Calculated properties

reaction Ru(C6H6)(tmm)(g) + 4 NH3(g) → Ru(s) + C6H6(g) + 4 HCN(g) + 7 H2(g), tmm: trimethylenemethane | rev-vdW-DF2 (remark: this method missed its lab check, putting depositions too far uphill) | electronic energy change of the reaction, ΔE: 6.95 eV | Gibbs reaction energy at 200 °C, all gases at 1 bar each: 0.90 eV | Gibbs reaction energy at 300 °C, all gases at 1 bar each: -0.04 eV | Gibbs reaction energy at 400 °C, all gases at 1 bar each: -0.99 eV
reaction IrCp(CO)2(g) + 1/2 HCHO(g) → Ir(s) + CpH(g) + 5/2 CO(g) | r2SCAN+rVV10//rev-vdW-DF2 (remark: this method missed its lab check, putting depositions too far uphill) | electronic energy change of the reaction, ΔE: 1.51 eV | Gibbs reaction energy at 200 °C, all gases at 1 bar each: 0.00 eV | Gibbs reaction energy at 300 °C, all gases at 1 bar each: -0.28 eV | Gibbs reaction energy at 400 °C, all gases at 1 bar each: -0.57 eV
reaction 2 Ir(EtCp)(cod)(g) + 9 Al(N(CH3)2)3(g) → Ir2Al9(s) + 27 CH3NCH2(g) + 15 C2H4(g) + 9/2 H2(g), cod: 1,5-cyclooctadiene | r2SCAN+rVV10//rev-vdW-DF2 (remark: this method missed its lab check, putting depositions too far uphill) | electronic energy change of the reaction, ΔE: 41.59 eV | Gibbs reaction energy at 200 °C, all gases at 1 bar each: 9.52 eV | Gibbs reaction energy at 300 °C, all gases at 1 bar each: 3.70 eV | Gibbs reaction energy at 400 °C, all gases at 1 bar each: -2.12 eV
solid tungsten formation via WF6(g) + 3/2 SiH2I2(g) → W(s) + 3/2 SiF4(g) + 3 HI(g) | optB88-vdW//rev-vdW-DF2 (remark: this method missed its lab check, putting depositions too far uphill) | electronic energy change of the reaction, ΔE: -2.75 eV | Gibbs reaction energy at 200 °C, all gases at 1 bar each: -3.97 eV | Gibbs reaction energy at 300 °C, all gases at 1 bar each: -4.20 eV | Gibbs reaction energy at 400 °C, all gases at 1 bar each: -4.43 eV
the reaction Co(CO)3(NO)(g) + 5/2 H2(g) → Co(s) + 3 CO(g) + NH3(g) + H2O(g) | rev-vdW-DF2 (remark: this method missed its lab check, putting depositions too far uphill) | electronic energy change of the reaction, ΔE: -0.35 eV | Gibbs reaction energy at 200 °C, all gases at 1 bar each: -1.23 eV | Gibbs reaction energy at 300 °C, all gases at 1 bar each: -1.47 eV | Gibbs reaction energy at 400 °C, all gases at 1 bar each: -1.70 eV
reaction Rh(C2H4)2(acac)(g) + 9/4 HCHO(g) → Rh(s) + 7/2 C2H4(g) + 17/4 CO(g) + 11/4 H2(g), acac: acetylacetonate | r2SCAN+rVV10//rev-vdW-DF2 (remark: this method missed its lab check, putting depositions too far uphill) | electronic energy change of the reaction, ΔE: 5.19 eV | Gibbs reaction energy at 200 °C, all gases at 1 bar each: -0.69 eV | Gibbs reaction energy at 300 °C, all gases at 1 bar each: -1.74 eV | Gibbs reaction energy at 400 °C, all gases at 1 bar each: -2.78 eV
the reaction 1/2 Mo(s) + HI(g) → 1/2 MoI2(s) + 1/2 H2(g) | r2SCAN+rVV10//rev-vdW-DF2 (remark: not checked against measurements) | electronic energy change of the reaction, ΔE: -1.01 eV | Gibbs reaction energy at 200 °C, all gases at 1 bar each: -0.53 eV | Gibbs reaction energy at 300 °C, all gases at 1 bar each: -0.44 eV | Gibbs reaction energy at 400 °C, all gases at 1 bar each: -0.35 eV
reaction 12/7 Ni2Si(s) + Ni(EtCp)2(g) → 1/7 Ni31Si12(s) + 19/2 C(s) + 9/2 CH4(g) | optB88-vdW//rev-vdW-DF2 (remark: this method missed its lab check, putting depositions too far uphill) | electronic energy change of the reaction, ΔE: -6.09 eV | Gibbs reaction energy at 200 °C, all gases at 1 bar each: -8.16 eV | Gibbs reaction energy at 300 °C, all gases at 1 bar each: -8.53 eV | Gibbs reaction energy at 400 °C, all gases at 1 bar each: -8.89 eV
Mo(PF3)6(g) + 2 O3(g) → Mo(s) + 6 POF3(g) | RPBE//rev-vdW-DF2 (remark: this method missed its lab check, putting depositions too far uphill) | electronic energy change of the reaction, ΔE: -16.55 eV | Gibbs reaction energy at 200 °C, all gases at 1 bar each: -18.56 eV | Gibbs reaction energy at 300 °C, all gases at 1 bar each: -18.97 eV | Gibbs reaction energy at 400 °C, all gases at 1 bar each: -19.36 eV
the reaction Co(EtCp)2(g) + 2 SiH3CH3(g) → CoSi2(s) + 2 cyclo[C(CHCH3)CHCHCHCH](g) + C2H4(g) + 5 H2(g) | rev-vdW-DF2 (remark: this method missed its lab check, putting depositions too far uphill) | electronic energy change of the reaction, ΔE: 2.09 eV | Gibbs reaction energy at 200 °C, all gases at 1 bar each: -1.44 eV | Gibbs reaction energy at 300 °C, all gases at 1 bar each: -2.06 eV | Gibbs reaction energy at 400 °C, all gases at 1 bar each: -2.68 eV
TiSi(s) formation via TiCl4(g) + 3 SiH3N(CH3)2(g) → TiSi(s) + 3 HN(CH3)2(g) + 2 SiCl2(g) + 3 H2(g) | r2SCAN+rVV10//rev-vdW-DF2 (remark: this method missed its lab check, putting depositions too far uphill) | electronic energy change of the reaction, ΔE: 4.16 eV | Gibbs reaction energy at 200 °C, all gases at 1 bar each: 1.75 eV | Gibbs reaction energy at 300 °C, all gases at 1 bar each: 1.25 eV | Gibbs reaction energy at 400 °C, all gases at 1 bar each: 0.76 eV
the reaction 5/2 Mo3Si(s) + Si2H6(g) → 3/2 Mo5Si3(s) + 3 H2(g) | rev-vdW-DF2 (remark: not checked against measurements) | electronic energy change of the reaction, ΔE: -1.99 eV | Gibbs reaction energy at 200 °C, all gases at 1 bar each: -3.00 eV | Gibbs reaction energy at 300 °C, all gases at 1 bar each: -3.19 eV | Gibbs reaction energy at 400 °C, all gases at 1 bar each: -3.38 eV
reaction Pt(CH3)2(cod)(g) + SiH3N(CH3)2(g) → PtSi(s) + CH3NCH2(g) + 5 C2H2(g) + 6 H2(g), cod: 1,5-cyclooctadiene | rev-vdW-DF2 (remark: this method missed its lab check, putting depositions too far uphill) | electronic energy change of the reaction, ΔE: 12.58 eV | Gibbs reaction energy at 200 °C, all gases at 1 bar each: 4.19 eV | Gibbs reaction energy at 300 °C, all gases at 1 bar each: 2.75 eV | Gibbs reaction energy at 400 °C, all gases at 1 bar each: 1.29 eV
reaction TiBr4(g) + 13 AlH(CH3)2(g) → Al3Ti(s) + 6 Al(CH3)3(g) + 4 Al(CH3)2Br(g) + 13/2 H2(g) | RPBE//rev-vdW-DF2 (remark: this method missed its lab check, putting depositions too far uphill) | electronic energy change of the reaction, ΔE: -6.79 eV | Gibbs reaction energy at 200 °C, all gases at 1 bar each: -6.78 eV | Gibbs reaction energy at 300 °C, all gases at 1 bar each: -6.84 eV | Gibbs reaction energy at 400 °C, all gases at 1 bar each: -6.90 eV
the reaction Ni(dmap)2(g) + 1/2 Si2Cl6(g) → NiSi(s) + CH3N(CH3)CH2C(CH3)O(g) + CH3NCH2(g) + 3/2 C2H2(g) + 3 HCl(g) + H2O(g), dmap: 1-dimethylamino-2-propoxide | r2SCAN+rVV10//rev-vdW-DF2 (remark: this method missed its lab check, putting depositions too far uphill) | electronic energy change of the reaction, ΔE: 7.45 eV | Gibbs reaction energy at 200 °C, all gases at 1 bar each: 1.94 eV | Gibbs reaction energy at 300 °C, all gases at 1 bar each: 0.94 eV | Gibbs reaction energy at 400 °C, all gases at 1 bar each: -0.07 eV
net deposition reaction Mo(PF3)6 (g) + 2 SiH4 (g) -> MoSi2 (s) + 6 PF3 (g) + 4 H2 (g) | r2SCAN+rVV10//rev-vdW-DF2 (remark: this method missed its lab check, putting depositions too far uphill) | electronic energy change of the reaction, ΔE: 2.53 eV | Gibbs reaction energy at 200 °C, all gases at 1 bar each: -2.86 eV | Gibbs reaction energy at 300 °C, all gases at 1 bar each: -3.87 eV | Gibbs reaction energy at 400 °C, all gases at 1 bar each: -4.87 eV
net deposition reaction TiBr4 (g) + 6 SiH4 (g) -> TiSi2 (s) + 4 SiH3Br (g) + 6 H2 (g) | r2SCAN+rVV10//rev-vdW-DF2 (remark: this method missed its lab check, putting depositions too far uphill) | electronic energy change of the reaction, ΔE: 0.04 eV | Gibbs reaction energy at 200 °C, all gases at 1 bar each: -1.66 eV | Gibbs reaction energy at 300 °C, all gases at 1 bar each: -1.98 eV | Gibbs reaction energy at 400 °C, all gases at 1 bar each: -2.32 eV
the reaction Rh(CH2CHCH2)3(g) + Al(CH3)3(g) → RhAl(s) + 2 CH3CHCH2(g) + 3 C2H4(g) | optB88-vdW//rev-vdW-DF2 (remark: this method missed its lab check, putting depositions too far uphill) | electronic energy change of the reaction, ΔE: -1.79 eV | Gibbs reaction energy at 200 °C, all gases at 1 bar each: -3.93 eV | Gibbs reaction energy at 300 °C, all gases at 1 bar each: -4.36 eV | Gibbs reaction energy at 400 °C, all gases at 1 bar each: -4.77 eV
reaction Ru(chd)(CO)3(g) + 6 Al(CH3)3(g) → RuAl6(s) + chd(g) + 3 CO(g) + 18 CH3(g), chd: 1,3-cyclohexadiene | rev-vdW-DF2 (remark: this method missed its lab check, putting depositions too far uphill) | electronic energy change of the reaction, ΔE: 32.80 eV | Gibbs reaction energy at 200 °C, all gases at 1 bar each: 21.57 eV | Gibbs reaction energy at 300 °C, all gases at 1 bar each: 19.58 eV | Gibbs reaction energy at 400 °C, all gases at 1 bar each: 17.62 eV
conversion of 2 RuH2(PF3)4 and 6 SiH2I2 gas molecules into one formula unit of solid Ru2Si3 plus 3 SiI4, 8 PF3 and 8 H2 in the gas phase | RPBE//rev-vdW-DF2 (remark: this method missed its lab check, putting depositions too far uphill) | electronic energy change of the reaction, ΔE: 0.73 eV | Gibbs reaction energy at 200 °C, all gases at 1 bar each: -6.64 eV | Gibbs reaction energy at 300 °C, all gases at 1 bar each: -8.02 eV | Gibbs reaction energy at 400 °C, all gases at 1 bar each: -9.39 eV
reaction NbCp(CO)4(g) + Si2H6(g) → NbSi2(s) + 5/3 CH3CCH(g) + 4 CO(g) + 13/6 H2(g) | rev-vdW-DF2 (remark: this method missed its lab check, putting depositions too far uphill) | electronic energy change of the reaction, ΔE: 4.00 eV | Gibbs reaction energy at 200 °C, all gases at 1 bar each: -0.14 eV | Gibbs reaction energy at 300 °C, all gases at 1 bar each: -0.94 eV | Gibbs reaction energy at 400 °C, all gases at 1 bar each: -1.73 eV
reaction Ni(EtCp)2(g) + Al(C2H5)3(g) → NiAl(s) + 2 cyclo[C(CHCH3)CHCHCHCH](g) + 3 C2H4(g) + 5/2 H2(g) | optB88-vdW//rev-vdW-DF2 (remark: this method missed its lab check, putting depositions too far uphill) | electronic energy change of the reaction, ΔE: 2.81 eV | Gibbs reaction energy at 200 °C, all gases at 1 bar each: -1.42 eV | Gibbs reaction energy at 300 °C, all gases at 1 bar each: -2.15 eV | Gibbs reaction energy at 400 °C, all gases at 1 bar each: -2.88 eV
reaction 3 Ir(Me-amd)(CO)2(g) + 5/3 Si3H8(g) → Ir3Si5(s) + 3 CH3CHNCH3(g) + 3 HCN(g) + 6 CO(g) + 49/6 H2(g), Me-amd: N,N'-dimethylacetamidinate | r2SCAN+rVV10//rev-vdW-DF2 (remark: this method missed its lab check, putting depositions too far uphill) | electronic energy change of the reaction, ΔE: 3.42 eV | Gibbs reaction energy at 200 °C, all gases at 1 bar each: -7.07 eV | Gibbs reaction energy at 300 °C, all gases at 1 bar each: -8.96 eV | Gibbs reaction energy at 400 °C, all gases at 1 bar each: -10.86 eV
reaction RhH(PF3)4(g) + SiHCl3(g) + 1/2 H2(g) → RhSi(s) + 4 PF3(g) + 3 HCl(g) | optB88-vdW//rev-vdW-DF2 (remark: this method missed its lab check, putting depositions too far uphill) | electronic energy change of the reaction, ΔE: 2.71 eV | Gibbs reaction energy at 200 °C, all gases at 1 bar each: -0.76 eV | Gibbs reaction energy at 300 °C, all gases at 1 bar each: -1.42 eV | Gibbs reaction energy at 400 °C, all gases at 1 bar each: -2.08 eV